Calculated properties

Compound & Case & Method & Remark & Result \\
\hline
Si_Ga near the Si$_{3}$N$_{4}$/Al$_{0.25}$Ga$_{0.75}$N heterointerface on the polar faces & 5.8 Å into the Al0.25Ga0.75N from interface 1, the metal face, (0001), of Al0.25Ga0.75N against Si3N4, at a site bonded to 4 N, Fermi level at the VBM of Al0.25Ga0.75N, against Si and α-Ga & r2SCAN & one site in one model; not checked against measurements & formation energy of the defect with charge q = +1 -2.86 eV \\
Si-Si bond cleavage in SiF$_{3}$-SiH$_{2}$F (a cluster model of silicon) by HF in aqueous solution & 3 further explicit waters, etchant at 1 mol/L, associative path & r2SCAN-D4/SMD//B3LYP-D4 & this method missed its lab check & ΔG‡ at 25 °C (maximum rise in G from the reactants or any prior on- or off-path minimum) 95.4 kJ/mol; log10 of the Eyring rate constant per bond (s⁻¹) at 25 °C and 1 M etchant -3.9 \\